Crystal; Space group; Method; Result
InGaS2; I4/mcm; rev-vdW-DF2; "density 4.45 g/cm3; electronic density of states at the Fermi level N(EF) 0.077 per eV per atom"
ZrReH6; R3m; DFT (r2SCAN); "density 6.54 g/cm3; decomposition energy ΔEd (compound minus competing phases) 155 meV/atom; atomisation energy per atom 3.49 eV per atom; electronic density of states at the Fermi level N(EF) 0.21 per eV per atom"
hexagonal Li₂BeGe; P6₃/mmc; DFT (r2SCAN); "density 2.79 g/cm3; atomisation energy per atom 3.01 eV per atom; electronic density of states at the Fermi level N(EF) 0.084 per eV per atom"
Rb2Nb4O5F2; I4/mmm; DFT (PBEsol); "density 5.71 g/cm3; electronic density of states at the Fermi level N(EF) 0.18 per eV per atom"